Calculated properties

When W3V (space group Fm-3m) is calculated with r²SCAN (remark: doubtful: two programs disagree under PBEsol), the intrinsic resistivity at 300 K is 4 μΩ-cm.
We ran r²SCAN on LaZnGaAl2 (space group Imm2) and found that its intrinsic resistivity at 300 K is 25 μΩ-cm.
We ran r²SCAN on Zr6AlC (space group R-3) (at the lattice parameters of Zr6AlO) and found that its intrinsic resistivity at 300 K is 121 μΩ-cm.
When Hf4RhGa (space group P4/mmm) is calculated with PBEsol, the intrinsic resistivity at 300 K is 26 μΩ-cm.
We ran PBEsol on TiV2Cu (space group F-43m) and found that its intrinsic resistivity at 300 K is 31 μΩ-cm.
We ran PBEsol on AgNi2Si (space group I4/mcm) and found that its intrinsic resistivity at 300 K is 16 μΩ-cm.
We ran r²SCAN on LaZnAl3 (space group I-4m2) and found that its intrinsic resistivity at 300 K is 28 μΩ-cm.
When VCuAl (space group I4mm) (at the lattice parameters of TaCuAl) is calculated with r²SCAN (remark: doubtful), the intrinsic resistivity at 300 K is 71 μΩ-cm.
When Ta2CN (space group Amm2) is calculated with PBEsol, the intrinsic resistivity at 300 K is 40 μΩ-cm.
When Ag2Cu (space group P63/mmc) is calculated with PBEsol, the intrinsic resistivity at 300 K is 3 μΩ-cm.
When Ti2NP (space group R3m) (at the lattice parameters of Ti2NAs) is calculated with r²SCAN (remark: doubtful), the intrinsic resistivity at 300 K is 31 μΩ-cm.
We ran PBEsol on Ni2CuGa (space group I-4m2) and found that its intrinsic resistivity at 300 K is 7 μΩ-cm.
When Ti2MoPd3Ge3 (space group Amm2) is calculated with PBEsol (remark: doubtful), the intrinsic resistivity at 300 K is 270 μΩ-cm.
We ran PBEsol on Ti2As (space group P-62m) (remark: doubtful) and found that its intrinsic resistivity at 300 K is 227 μΩ-cm.
When YMo5 (space group P4/mmm) is calculated with r²SCAN, the intrinsic resistivity at 300 K is 16 μΩ-cm.
When YAlGa (space group P-6m2) is calculated with PBEsol (remark: doubtful: it relaxed to a cell whose proportions differ from the given one's by over 8%), the intrinsic resistivity at 300 K is 27 μΩ-cm.